[r2SCAN meta-GGA] Ca2Pd(PO4)2 [No. 12] (remark: elastically unstable): elastic constant (C11) = 159 GPa, elastic constant (C12) = 59.5 GPa, elastic constant (C13) = 50.1 GPa, elastic constant (C22) = 183 GPa, elastic constant (C23) = 36.4 GPa, elastic constant (C33) = 111 GPa
[r2SCAN meta-GGA] Li3HF2 [No. 156]: mean Bader basin volume (Li) = 3.2 Å³, mean Bader basin volume (H) = 16.1 Å³, mean Bader basin volume (F) = 17.0 Å³
[r2SCAN meta-GGA] Mg2Ni7Al12 [No. 174]: unscreened plasma energy of free electrons = 3.43 eV, least unscreened plasma energy over polarisations = 3.19 eV, lowest plasmon = 16.38 eV, plasmonic quality −ε1/ε2 at 633 nm = 0.16, sunlight absorbed by an opaque piece = 39 %, daylight through a 10 nm film = 23 %
[r2SCAN meta-GGA] NbV3Mo4 [No. 123]: shear modulus = 68.7 GPa, Young's modulus = 188 GPa, Poisson ratio = 0.37, density = 8.77 g/cm³, hydrostatic bulk modulus = 233 GPa, universal anisotropy index = 1.2
[r2SCAN meta-GGA] Y4AgZn3 [No. 123]: width of hyperbolic range = 0.00 eV, mean interband ε2 from 800 to 2500 nm = 25
[r2SCAN+rVV10] Y10C3Bi4 [I4/mmm] (remark: metallic, and in good metals electrons carry most of the heat): bulk over shear modulus = 1.77, longitudinal sound speed = 4.34 km/s, transverse sound speed = 2.46 km/s, mean sound speed = 2.74 km/s, Debye temperature = 280 K, minimum lattice thermal conductivity = 0.61 W/(m K)
[r2SCAN meta-GGA] BaLa2Ti3O10 [No. 63]: energy of formation = -3.57 eV/atom
[r2SCAN meta-GGA] SrCu3Zn2 [No. 63]: energy of formation = -0.15 eV/atom